Q: What does PBEsol give for Ga replacing Zn (next to 1 Se and 3 Te) in ordered ZnSe₀.₂₅Te₀.₇₅ [Amm2] (12.5% Ga-doped)?
A: The lattice constant a is 4.239 Å, the lattice constant b is 8.530 Å, the cell parameter along the c axis is 12.01 Å, the mean distance between the dopant and its 4 nearest neighbours is 2.672 Å and the relative change in volume per atom is 2.244 %.

Q: What does PBE give for a (0001) film of SiO2 (about 7 Å thick)?
A: The lattice constant a is 5.029 Å, the lattice constant b is 8.711 Å, the average nearest-neighbour interatomic distance is 1.592 Å and the height difference Δz between the highest and lowest atoms is 6.651 Å.